Calculated properties

AbbA AcB-stacked ZrSSe/GaSe heterobilayer with ZrSSe on top, ordered Se-Zr-S from the bottom, stacking written from the bottom layer up, anion sites capitalized, lattice mismatch fully accommodated by strain
functional: LDA
remark: not checked against measurements
energy with respect to the AbbA BaC stacking configuration: 53.08 meV per unit cell
perpendicular distance between facing atomic planes of neighbouring layers: 3.629 angstrom
potential step ΔV (upper minus lower vacuum): -124.0 mV